Simulation summary

Crystal	Case	Functional	Remark	Lowest unoccupied level of the slab (after the step, with any gaseous product gone, relative to vacuum) [eV]
Ge(111), with one H on each top Ge atom	etch step (*Ge)SiH2F + HF(g) → *GeH + SiH2F2(g) (HF breaking the last Si-Ge back bond), 1.25 nm² cell	r2SCAN+rVV10	its k-points omit Γ, so the gap may be too wide	-3.20
(101) surface of α-cristobalite SiO$_2$ with 4.9 Q³ silanols per nm²	reaction O-AlMeCl* + H → O-AlCl* + CH4 (ligand's removal by a hydrogen atom; following O-H* + AlMe2Cl → O-AlMeCl* + CH4; the grafted Al is bonded to one O and one OH of the surface), 1.63 nm² surface cell	HSE06-D3(BJ)//r2SCAN+rVV10	-	-2.64